First-principles data

[r2SCAN+rVV10] LiAuF4 in Cmc21: E_f = -1.9 eV atom⁻¹
[r2SCAN] titanium(IV) oxide in C2/m, No. 12: E_f = -3.3 eV atom⁻¹; vs experiment: TiO2 (rutile, P42/mnm): formation enthalpy = -945 kJ/mol, or -3.26 eV/atom (298.15 K)
[r2SCAN] spinel zinc aluminum sulfide: E_f = -1.2 eV atom⁻¹
[HSE06] ZnBe3Te4 in Pmn21, No. 31: E_f = -0.5 eV atom⁻¹
[r2SCAN+rVV10] MgIn10Se8S8 in R-3m, No. 166: E_f = -0.8 eV atom⁻¹
[r2SCAN+U] FeVO4 in P3121: E_f = -2.0 eV atom⁻¹; vs experiment: FeVO4 (P-1): formation enthalpy = -277.72 kcal/mol (298 K)
[r2SCAN] Ir4Be3Zn2 in I4/mmm: E_f = -0.4 eV atom⁻¹
[r2SCAN+rVV10] Al2Ge5O13 in C2/c, No. 15: E_f = -2.2 eV atom⁻¹